DFT results

formula	space group	system	functional	net spin magnetic moment per cell [Bohr magnetons]
cotunnite HfO2	Pnma	Ru substituting for Hf, 1 in 8	r²SCAN+rVV10	2